Nb2 S3 Se1 in #8 was studied in DFT-LDA (remark: doubtful: it includes the strain energy of another functional's geometry), where its mixing energy relative to NbSe2 and NbS2 in the R3m structure equals -0.699 meV per atom.
Within RPA@r2SCAN, Nb1 S1 Se1 in #6 (remark: doubtful: the cell and its end members may not have kept one structure) is found to have a mixing energy relative to NbSe2 and NbS2 in the R3m structure of 3.553 meV per atom.